Within transition-state theory on ωB97M-V//r2SCAN+rVV10, the reaction Ru(dmbd)(CO)3 → RuC9H10O3(NH2)* (in which the surface's Si-N bond parts, with what it took from the surface in brackets; Ru(dmbd)(CO)3 = tricarbonyl(2,3-dimethylbutadiene)ruthenium) at a full inhibitor layer of butanal (bound by butanal → C4H8O*; 0.9 per nm²) on a-Si₃N₄ slab terminated by NH₂ (4.3 nm⁻²) and NH (4.3 nm⁻²) (surface cell area 1.16 nm², p = 10 Pa) (remark: not checked against measurements; its edge-sharing tetrahedra may be unusually reactive; one patch of a glass that a learned potential made; the product can fall back, so it assumes a further step that takes 1 s; the slab has a lower form; with estimated vibrations) is found to have a log₁₀ of the net reaction rate per surface site (s⁻¹) at 150 °C, side reactions ignored of -20.3, a log₁₀ of the net reaction rate per surface site (s⁻¹) at 250 °C, side reactions ignored of -19.6 and a log₁₀ of the net reaction rate per surface site (s⁻¹) at 350 °C, side reactions ignored of -19.0.
The reaction Mo(CO)6 → Mo(CO)5* + CO at a full inhibitor layer of butyltrihydroxysilane (bound by Si(nBu)(OH)3 + H* → SiC4H11O2* + H2O; 2.8 per nm²), less one molecule per cell, on amorphous SiO₂ film surface with an areal OH density of 4.1/nm² (surface cell area 1.45 nm², p = 10 Pa) was studied in transition-state theory on rev-vdW-DF2//r2SCAN+rVV10 (remark: not checked against measurements; an unconfirmed saddle; one patch of a glass that a learned potential made; the separated products may be too high; the slab has a lower form; with estimated vibrations), where its log₁₀ of the net reaction rate per surface site (s⁻¹) at 150 °C, side reactions ignored equals -9.9, its log₁₀ of the net reaction rate per surface site (s⁻¹) at 250 °C, side reactions ignored equals -8.1 and its log₁₀ of the net reaction rate per surface site (s⁻¹) at 350 °C, side reactions ignored equals -6.9.
Within transition-state theory on optB88-vdW//r2SCAN+rVV10, the reaction Hf(MeCp)2Me(OMe) → C14H19HfO* + H* (by C-H scission; Hf(MeCp)2Me(OMe) = methoxo(methyl)bis(methylcyclopentadienyl)hafnium) at a full inhibitor layer of acetic acid (bound by AcOH → C2H3O2* + ½ H2; 7.6 per nm²), less one molecule per cell, on clean (0001) surface of ruthenium (surface cell area 1.57 nm², p = 10 Pa) (remark: not checked against measurements; a product has no bond to the surface, and might desorb; assumes that the H is carried off; with estimated vibrations) is found to have a log₁₀ of the net reaction rate per surface site (s⁻¹) at 150 °C, side reactions ignored of -17.4, a log₁₀ of the net reaction rate per surface site (s⁻¹) at 250 °C, side reactions ignored of -14.9 and a log₁₀ of the net reaction rate per surface site (s⁻¹) at 350 °C, side reactions ignored of -13.2.